Simulation summary

Crystal, Symmetry, System, Functional, Remark, Result
"Si_2O≡Si• dangling bond with added SH, near the Al2O3/Si(001) interface", -, "at a depth of 0.6 Å in Si, measured from interface 2 between its lower (001) face and Al2O3", r2SCAN meta-GGA, "one site in one model; the site was built around H, so may be tight; a lower structure may be missing; the passivant also bonds to other atoms; not checked against measurements", "SH binding energy (positive = bound) vs. the free radical, charge state 0 before and after 3.54 eV; Eb (positive = bound) vs. free SH radical, EF = E_VBM of Si 3.54 eV; energy to remove the bound SH as a free radical, with EF at mid-gap of Si 3.44 eV; Eb (>0 bound, free SH radical reference) with EF at the CBM of Si 3.07 eV"
protolytic elimination of HBr from BBr2Cl + HCl to form BBrCl2 in the gas phase, -, -, PBE0-D3(BJ)//ωB97X-D3(BJ), -, H(products) − H(reactants) at 298 K -10.5 kJ mol⁻¹
clean (0001) face of Al2O3 in the alpha phase, -, "N atom (in NH2; bonded to 2 H, and to Al of the surface) of the adsorbed product of the step NH3 → NH2* + H* (NH3 dissociates at a bond to H), adsorbed at a surface density of 0.73 × 10¹⁴ per cm²", r²SCAN ΔSCF on r²SCAN+rVV10 geometries, not checked against measurements; the product may have lower forms, N 1s BE shift from N with 3 bonded H neighbors in NH3 vapor -3.17 eV; initial-state contribution to the N 1s core-level shift relative to N bonded to 3 H in gas-phase NH3 -1.33 eV; core-hole screening part of the N 1s CLS relative to N coordinated to 3 H in an isolated NH3 molecule -1.84 eV
"GaN in the flat-layer P6_3/mmc-type hexagonal structure (planarity imposed), with Li on 16.7% and Ta on 16.7% of cation sites", -, "relaxed lattice parameters and positions (zero stress), one Ga32Li8Ta8N48 SQS, no configurational averaging", r²SCAN+rVV10, -, cell volume per cation 22.64 Å^3; ratio of lattice constants c/a 1.351
dissociation of adsorbed CH3CH2I into adsorbed CH3CHI and H on Ru(0001) with 1.3 preadsorbed ethylbenzene molecules per nm², -, "1.59 nm² cell, PhEt: ethylbenzene", optB88-vdW//rev-vdW-DF2, the same calculation in rev-vdW-DF2 missed its lab check on clean surfaces' barriers; further bonds break past the saddle; the top lies below the separated reactants or products, "intrinsic activation energy of the surface step, from the adsorbed reactant 0.99 eV"
gas-phase dissociative ionization e⁻ + CoH(cod) → CoH + cod⁺ + 2 e⁻, -, "cod: 1,5-cyclooctadiene", PBE0-D3(BJ)//ωB97X-D3(BJ), not checked against measurements; a ground state's spin is unsure, thermodynamic energy threshold E_thr at 0 K 10.02 eV
GeSe with an amorphous structure, -, "reaction Ge-Ge + H2O → Ge-OH + H-Ge of one molecule with one Ge-Ge bond, representative site, bond length 2.47 Å, first shell of attacked Ge: 2 Se + 2 Ge, first shell of leaving Ge: 2 Se + 2 Ge at 91°, 102°, 151° to the bond", PBE0-D3(BJ) on r²SCAN+rVV10 geometries, "barely checked against measurements; a learned potential made the glass; probably about 0.2 eV too low, to judge by coupled cluster on molecules", transition-state energy relative to the gas-phase molecule and pristine glass 2.03 eV; transition-state energy above the molecule's lowest state beside the bond 2.51 eV
Ge–N bond scission by HCl(aq) in the GeF3-NH2 cluster model of an oxidized Ge nitride surface, -, "1 M pre-complexed etchant, +3 explicit H2O, associative route", r²SCAN-D4/SMD//B3LYP-D4, this method missed its lab check, G(product complex) − G(separated reactants) at 25 °C -86.7 kJ mol⁻¹
monoclinic hafnium dioxide, P2_1/c, "magnesium-titanium pair (Mg_Hf–Ti_Hf), spin magnetic moments of 1 and 0 μB in charge states -1 and -2, respectively", HSE06 + one-dimensional multiphonon theory, "one charge is never the lowest (negative U); the host also self-traps holes; from an extrapolated curve; near or past the s-wave limit, so it only shows fast capture; such values missed their lab check badly, and real capture can be far faster", "direct MPE hole capture cross section at 300 K (initial charge -2) 3.1e-12 cm²; direct MPE hole capture cross section at 150 K (initial charge -2) 7.1e-12 cm²; direct MPE hole capture cross section at 450 K (initial charge -2) 1.8e-12 cm²; hole trapping coefficient at 300 K via direct multiphonon emission, trap charge state -2 prior to capture 2e-05 cm³/s; Ea(σp) near 300 K, q = -2 before capture -0.03 eV"
"hydroxylated α-cristobalite SiO2(101) (single silanols, 4.9 OH/nm²)", -, "band of the O-H stretch of hydrogen-bonded OH bonded to Si (the 3rd highest in wavenumber of 4 such; one mode per cell) at the reacting site before the step Si-O-H* + HfCl4 → Si-O-HfCl3* + HCl (earlier: SiCl4 binds at O-H and loses Cl as HCl, then H2O replaces the grafted group's Cl with OH, releasing HCl (three times)), A_cell = 1.6 nm²", DFT (PBEsol), -, mean length of the bonds involved in the stretch 1.003 Å
dissociation step *Ru(C2H4)F4 → *RuF4 + *C2H4 on the (110) facet of RuAl terminated by both Al and Ru, -, -, optB88-vdW//rev-vdW-DF2, "the same calculation in rev-vdW-DF2 missed its lab check; only an estimate, as no saddle converged", "intrinsic activation energy of the surface step, from the adsorbed reactant 0.61 eV"
cubic PtAl2 (platinum dialuminide), Fm-3m, "freestanding 1.15-nm-diameter nanowire oriented along the [100] direction, wire stoichiometry Al24Pt12, 36 atoms in the 1D unit cell", r2SCAN meta-GGA, partly reconstructed from the ideal cut, density of states at the Fermi level 0.261 states/(eV atom)
aqueous cleavage of the Hf-O bond of Hf(OH)3-OAl(OH)2(H2O) (a cluster model of doped or mixed HfO2) by water, -, "extra explicit H2O: 3, medium: pure water, reaction: hydrolysis", LC-ωPBE-D3(BJ)/SMD//B3LYP-D4, "this method missed its lab check; includes the metal's uptake of water; the metal may hold too few waters; forms with a further bridge, which can be much lower, were left out", relative Gibbs free energy of the Hf–O cleavage TS at 25 °C (separated reactants = 0) -21.5 kJ mol⁻¹
H/Ge(111) at a coverage of one H on every top-layer Ge atom, -, "etch step (*Ge)3Ge(OH) + H2O(g) → (*Ge)2Ge(OH)2 + *GeH (H2O breaking the Ge-Ge back bond), 1.25 nm² slab model", RPBE//r²SCAN+rVV10, r2SCAN+rVV10 missed its lab check on barriers, energy barrier from the adsorbed reactants to the transition state 2.34 eV; transition-state energy minus the sum of the isolated reactant energies 2.25 eV; Ea (reverse) 1.08 eV
WO3 with an amorphous structure, -, "reaction W-O + NH3 → W-NH2 + H-O of one molecule with one W-O bond, lowest obtained in a survey of bonds of the same type", rev-vdW-DF2 on r²SCAN+rVV10 geometries, "the same calculation in r2SCAN+rVV10 missed its lab check on reaction energies; a learned potential made the glass; its cells are open ones, with large voids; the search is unsure in glasses with a metal", product-state energy with the free molecule plus empty glass as the zero of energy (negative = more stable) -0.63 eV
cubic TaC (tantalum monocarbide), Fm-3m, "calcium diffusion via vacancies, substituting for Ta, as a complex with a vacant Ta site", RPBE on r²SCAN geometries, not checked against measurements; a saddle isn't fully relaxed; activation energies built on it missed their lab check, "migration energy for three-dimensional diffusion 5.27 eV; highest transition-state energy among the impurity hops, referenced to the ground-state impurity–vacancy complex 4.05 eV"
gas-phase abstraction reaction of O atoms with Al(CH3)3 to give Al(CH2)(CH3)2 and OH, -, -, transition-state theory with Eckart tunneling on ωB97M-V//ωB97X-D3(BJ), "in ωB97M-V at 300 °C it's limited by collisions, so only an upper bound; overstated, as the saddle lies below the reactants; the pair may be trapped as a complex", log10 of the fraction of collisions leading to reaction at 100 °C (high-pressure limit) 0.0; log10 of the fraction of collisions leading to reaction at 200 °C (high-pressure limit) 0.0; log10 of the fraction of collisions leading to reaction at 300 °C (high-pressure limit) 0.0; log10 of the fraction of collisions leading to reaction at 400 °C (high-pressure limit) 0.0
glassy Ga2O3, -, "O atom (neighbours Ga at 1.83 Å (which has 5 O), Ga at 1.89 Å (4 O), Ga at 1.94 Å (5 O); 3.16 Å from the defect) at an O vacancy holding one H (charge +1; as H on metal; the missing O was bonded to 3 Ga; nearest metals Ga at 1.7 Å, Ga at 2.1 Å, Ga at 2.3 Å, Ga at 3.3 Å and Ga at 3.3 Å)", HSE06 on r²SCAN geometries, such values missed their lab check; a learned potential made the glass, oxygen-17 quadrupolar coupling C_Q 5.89 MHz; EFG tensor asymmetry 0.27
Li-doped antipolar orthorhombic Pbca HfO2 with 6.25% Li on the cation sites and 4.69% charge-compensating O vacancies on the O sites, -, "relaxed lattice parameters and positions (zero stress), one Hf30Li2O61 SQS, no configurational averaging", HSE06 on r²SCAN+rVV10 geometries, not checked against measurements, ΔE vs. Pca2_1 -2.4 meV per formula unit
cubic TiRu, Pm-3m, manganese replacing titanium, PBEsol on r²SCAN geometries, not checked against measurements; may not be converged with the cell's size, dissolution energy of Mn with elemental bulk Mn and Ti as reference states 1.76 eV
rutile SnO2, P42/mnm, "Sb on Sn's site next to a vacancy of Sn, in its lowest form at each charge", HSE06 hybrid DFT, the supercell may bias an open shell's anisotropy; not checked against measurements, "strain derivative of the defect formation energy, dE_f/dε, for biaxial tension in the (001) plane, q = -2, EF at the VBM -127 meV/%; lowest slope of formation energy vs. tensile strain among defect orientations, uniaxial stress along [100], charge -2, Fermi level at the valence band maximum -35 meV/%; max. dE_f/dε over orientations (uniaxial stress ∥ [100], tensile ε > 0, q = -2, EF = E_VBM) -18 meV/%"
amorphous In-Ga-Zn oxide (In:Ga:Zn = 5:1:3), -, "In atom (bonded to 6 O; 2.06 Å from the defect) at an O vacancy (charge +2; the missing O was bonded to 2 In and 2 Zn; nearest metals In at 2.1 Å, Zn at 2.2 Å, In at 2.6 Å, Zn at 2.8 Å and In at 3.4 Å)", LAK on r²SCAN geometries, "such values missed their lab check, which had only other elements; a learned potential made the glass", ¹¹⁵In NQCC (C_Q) -79 MHz
Mg-doped antipolar orthorhombic Pbca Hf0.5Zr0.5O2 with 6.25% Mg on the cation sites and 3.12% charge-compensating O vacancies on the O sites, -, "Hf15Zr15Mg2O62 SQS supercell, one configuration, matched to the polar phase's (001) plane at +2% biaxial strain, own lowest-energy orientation", r²SCAN+rVV10, not checked against measurements, ΔE vs. polar Pca21 film -21.4 meV per formula unit
rutile GeO2, P42/mnm, "C on O's site, charge -1, 1 unpaired electron, no free-carrier scattering, 1e20 defects/cm³", HSE06 (partly with r²SCAN force constants) + T-matrix and Boltzmann transport, the same calculation in r2SCAN missed its lab check on dopants that give free carriers; the defect's scattering is probably a little low; leaves out scattering by the defect's spin or reorientation, average rate of phonon scattering by defects at 1.5 THz from bond-stiffness changes alone 0.084 ns⁻¹; average rate of phonon scattering by defects at 2 THz from bond-stiffness changes alone 0.26 ns⁻¹; average rate of phonon scattering by defects at 3 THz from bond-stiffness changes alone 1.5 ns⁻¹; average rate of phonon scattering by defects at 4 THz from bond-stiffness changes alone 11 ns⁻¹; average rate of phonon scattering by defects at 6 THz from bond-stiffness changes alone 52 ns⁻¹; average rate of phonon scattering by defects at 8 THz from bond-stiffness changes alone 34 ns⁻¹